Simulation summary

[PBEsol] FeZn₇ (Fm-3m): DOS near EF (about ±0.2 eV) = 0.336 states/eV per atom, spin polarization near the Fermi level = -26.13 %, largest local spin magnetic moment μ_spin = 1.976 Bohr magnetons